First-principles data

Task: estimate the LAK on r2SCAN geometries result for a Ga atom (bonded to 5 O; 3.17 Å from the defect) at an O vacancy holding two H (charge +2; as one H on metal and a hydroxyl; the missing O was bonded to 1 In and 2 Ga; nearest metals In at 2.0 Å, Ga at 2.2 Å, Ga at 2.2 Å, Ga at 3.2 Å and In at 3.3 Å) in amorphous In-Ga oxide (In:Ga = 1:1) (remark: such values missed their lab check; a learned potential made the glass; the structure isn't a minimum in HSE06).
Answer: quadrupole coupling C_Q of ⁷¹Ga 20.1 MHz

Q: What does HSE06 on r2SCAN geometries give for a Ga atom (bonded to 4 O; 3.50 Å from the defect) at an O vacancy holding one H (charge +1; as H on metal; the missing O was bonded to 1 In, 1 Ga and 2 Zn; nearest metals Ga at 1.7 Å, Zn at 2.1 Å, Zn at 2.3 Å, In at 2.8 Å and Ga at 3.5 Å) in amorphous In-Ga-Zn oxide (In:Ga:Zn = 1:3:2) (remark: such values missed their lab check; a learned potential made the glass; the sign means little, as η is near 1)?
A: The quadrupole coupling C_Q of ⁷¹Ga is 14.0 MHz.

Task: estimate the LAK on r2SCAN geometries result for a Ga atom (bonded to 5 O; 3.66 Å from the defect) at an O vacancy (charge +2; the missing O was bonded to 2 In and 2 Ga; nearest metals In at 2.1 Å, Ga at 2.4 Å, Ga at 2.5 Å, In at 2.5 Å and Ga at 3.6 Å) in non-crystalline In-Ga oxide of metal composition In:Ga = 1:2 (remark: such values missed their lab check; a learned potential made the glass).
Answer: quadrupole coupling C_Q of ⁷¹Ga 13.3 MHz

Task: estimate the LAK on r2SCAN geometries result for a Ga atom (bonded to 4 O; 3.54 Å from the defect) at interstitial H (charge -1; as a hydroxyl; nearest metals In at 2.6 Å, Zn at 2.6 Å, Ga at 3.0 Å, Ga at 3.0 Å and Ga at 3.1 Å) in low-density non-crystalline InGaZnO4 (mass density 5.24 g/cm³) (remark: such values missed their lab check; a learned potential made the glass; metals trap two of the electrons, and in HSE06 such forms are almost never as stable as charge +1).
Answer: quadrupole coupling C_Q of ⁷¹Ga -4.3 MHz

Task: estimate the r²SCAN result for a Ga atom (bonded to 4 O; 2.34 Å from the defect) at interstitial H (charge -1; as a hydroxyl; nearest metals Ga at 2.3 Å, In at 2.7 Å, Ga at 2.9 Å, In at 2.9 Å and Ga at 2.9 Å) in amorphous In-Ga-Zn-O (In:Ga:Zn = 2:2:1) (remark: such values missed their lab check; a learned potential made the glass; metals trap two of the electrons, and in HSE06 such forms are almost never as stable as charge +1).
Answer: quadrupole coupling C_Q of ⁷¹Ga 15.2 MHz and field-gradient asymmetry η 0.88

Task: estimate the LAK on r2SCAN geometries result for a Ga atom (bonded to 4 O; 3.91 Å from the defect) at interstitial H (charge -1; as H on metal; nearest metals In at 1.8 Å, In at 1.9 Å, Ga at 3.1 Å, In at 3.2 Å and In at 3.4 Å) in non-crystalline In-Ga oxide of metal composition In:Ga = 3:1 (remark: such values missed their lab check; a learned potential made the glass; usually not the lowest form at this charge; includes a lasting rearrangement of the glass).
Answer: quadrupole coupling C_Q of ⁷¹Ga 17.7 MHz

Task: estimate the LAK on r2SCAN geometries result for a Ga atom (bonded to 5 O; 3.79 Å from the defect) at an O vacancy (charge 0; the missing O was bonded to 2 Ga and 2 Zn; nearest metals Ga at 1.5 Å, Ga at 1.7 Å, Zn at 2.5 Å, Zn at 2.6 Å and Ga at 3.3 Å) in non-crystalline Ga-Zn oxide of metal composition Ga:Zn = 5:1 (remark: such values missed their lab check; a learned potential made the glass).
Answer: quadrupole coupling C_Q of ⁷¹Ga 10.3 MHz

Task: estimate the HSE06 on r2SCAN geometries result for a Ga atom (bonded to 4 O; 3.97 Å from the defect) at interstitial H (charge +1; as a hydroxyl; nearest metals Zn at 2.4 Å, Zn at 2.5 Å, Zn at 2.5 Å, Zn at 2.6 Å and Zn at 2.6 Å) in non-crystalline Ga-Zn oxide of metal composition Ga:Zn = 1:5 (remark: such values missed their lab check; a learned potential made the glass).
Answer: quadrupole coupling C_Q of ⁷¹Ga -12.7 MHz

Q: What does r²SCAN give for a Ga atom (bonded to 4 O and 1 H; to 5 O without the defect; 2.03 Å from the defect) at an O vacancy holding two H (charge +2; as one H on metal and a hydroxyl; the missing O was bonded to 1 In and 3 Ga; nearest metals Ga at 1.9 Å, Ga at 2.2 Å, Ga at 2.3 Å, In at 2.5 Å and Ga at 3.6 Å) in non-crystalline In-Ga oxide of metal composition In:Ga = 1:5 (remark: such values missed their lab check; a learned potential made the glass)?
A: The quadrupole coupling C_Q of ⁷¹Ga is 18.6 MHz and the field-gradient asymmetry η is 0.40.

Task: estimate the r2SCAN with semicore states result for a Ga atom (bonded to 4 O at 1.85 to 1.88 Å) (the higher in coupling of 2 such) in Ga2O3 with an amorphous structure (defect-free, melt-quenched sample 4) (remark: such values missed their lab check; a learned potential made the glass).
Answer: quadrupole coupling C_Q of ⁷¹Ga 38.7 MHz

Q: What does HSE06 on r2SCAN geometries give for a Ga atom (bonded to 4 O; 1.93 Å from the defect) at an O vacancy (charge 0; the missing O was bonded to 2 In and 1 Ga; nearest metals In at 1.5 Å, In at 1.8 Å, Ga at 1.9 Å, Ga at 3.5 Å and In at 3.6 Å) in amorphous In-Ga oxide (In:Ga = 2:1) (remark: such values missed their lab check; a learned potential made the glass)?
A: The quadrupole coupling C_Q of ⁷¹Ga is 23.5 MHz.

Q: What does LAK on r2SCAN geometries give for a Ga atom (bonded to 4 O; 3.60 Å from the defect) at interstitial H (charge -1; as a hydroxyl; nearest metals Ga at 2.4 Å, In at 2.6 Å, Zn at 2.9 Å, Ga at 3.1 Å and Ga at 3.3 Å) in amorphous In-Ga-Zn-O (In:Ga:Zn = 1:1:2) (remark: such values missed their lab check; a learned potential made the glass; metals trap two of the electrons, and in HSE06 such forms are almost never as stable as charge +1; includes a lasting rearrangement of the glass; the sign means little, as η is near 1)?
A: The quadrupole coupling C_Q of ⁷¹Ga is -19.4 MHz.

Task: estimate the r²SCAN result for a Ga atom (bonded to 4 O at 1.82 to 1.86 Å) (the lower in coupling of 2 such) in non-crystalline Ga-Zn oxide of metal composition Ga:Zn = 2:1 (defect-free, melt-quenched sample 1) (remark: such values missed their lab check; a learned potential made the glass).
Answer: quadrupole coupling C_Q of ⁷¹Ga -6.0 MHz and field-gradient asymmetry η 0.81

Task: estimate the LAK on r2SCAN geometries result for a Ga atom (neighbours O at 1.84, 1.90 and 1.91 Å; H at 1.56 Å; nearest metal Zn at 2.91 Å; 1.56 Å from the defect) at an O vacancy holding one H (charge +1; as H on metal; the missing O was bonded to 1 In, 1 Ga and 1 Zn; nearest metals Ga at 2.0 Å, Zn at 2.3 Å, In at 2.7 Å, Zn at 3.3 Å and Zn at 3.5 Å) in amorphous In-Ga-Zn oxide (In:Ga:Zn = 1:3:6) (remark: such values missed their lab check; a learned potential made the glass; includes a lasting rearrangement of the glass).
Answer: quadrupole coupling C_Q of ⁷¹Ga -27.9 MHz and field-gradient asymmetry η 0.78

Q: What does r²SCAN give for a Ga atom (bonded to 4 O; 2.85 Å from the defect) at an O vacancy holding one H (charge -1; as H on metal; the missing O was bonded to 1 In and 2 Ga; nearest metals Zn at 1.7 Å, In at 1.8 Å, In at 2.3 Å, In at 2.4 Å and Ga at 3.5 Å) in amorphous In-Ga-Zn-O (In:Ga:Zn = 4:1:1) (remark: such values missed their lab check; a learned potential made the glass; metals trap two of the electrons, and in HSE06 such forms are almost never as stable as charge +1)?
A: The quadrupole coupling C_Q of ⁷¹Ga is 18.8 MHz and the field-gradient asymmetry η is 0.41.

Q: What does LAK on r2SCAN geometries give for a Ga atom (bonded to 5 O at 1.89 to 2.00 Å) in amorphous In-Ga-Zn-O (In:Ga:Zn = 1:4:1) (defect-free, melt-quenched sample 2) (remark: such values missed their lab check; a learned potential made the glass)?
A: The quadrupole coupling C_Q of ⁷¹Ga is 11.5 MHz.